## orthorhombic BiSbS₃ (Pmn2₁)
DFT-LDA results
theoretical Eg (direct): 1.149 eV

## rhombohedral CsInS₂ (R3̄m)
DD-PBE0 results
theoretical Eg (direct): 3.251 eV